DFT results

[transition-state theory on rev-vdW-DF2//r2SCAN+rVV10 (no better than guessing on published processes)] uncovered W(110) vs. NH2/NH-terminated amorphous Si3N4 (4.3 and 4.3 per nm² respectively), initial uptake of tetrakis(dimethylamido)hafnium after the inhibitor butanoic acid (100 Pa; a layer with a one-molecule gap in each cell wherever it stays), under 10 Pa of precursor (remark: this method missed its lab check on sticking probabilities; first steps on ideal surfaces, not a film's selectivity; one patch of a glass that a learned potential made; the slab has a lower form; this approach missed its lab check on selectivity; uptake on Si3N4 is rough; uptake on W(110) is rough): orders of magnitude by which uptake on W(110) is faster than on Si3N4 at 150 °C = 27.6, orders of magnitude by which uptake on W(110) is faster than on Si3N4 at 250 °C = 22.2, orders of magnitude by which uptake on W(110) is faster than on Si3N4 at 350 °C = 18.6